First-principles data

γ-MnO2 (space group C2/m)
functional: the filling of voids (a learned potential's choice of filling)
Li atoms taken up per formula unit: 0.33

gadolinium chromium oxide Gd2CrO6 (space group I-42m)
functional: the filling of voids (a learned potential's choice of filling)
Li atoms taken up per formula unit: 1

cadmium iron fluoride CdFeF6 (space group C2), element: Li
functional: the filling of voids (a learned potential's choice of filling)
Li atoms taken up per formula unit: 1

CaMoO3 (space group P-1), element: Li
functional: the filling of voids (a learned potential's choice of filling)
Li atoms taken up per formula unit: 0.5

iron aluminum niobium oxide FeAlNbO6 (space group P1), element: Li
functional: the filling of voids (a learned potential's choice of filling)
Li atoms taken up per formula unit: 1

CuCrO4 (space group I-4), element: Li
functional: the filling of voids (a learned potential's choice of filling)
Li atoms taken up per formula unit: 1

MoO7P2 (space group P21), element: Li
functional: the filling of voids (a learned potential's choice of filling)
Li atoms taken up per formula unit: 1

Li2Mn2NiO8Ti (space group C2/m)
functional: the filling of voids (a learned potential's choice of filling)
Li atoms taken up per formula unit: 2

strontium niobium oxide SrNb2O6 (space group Amm2), element: Li
functional: the filling of voids (a learned potential's choice of filling)
Li atoms taken up per formula unit: 1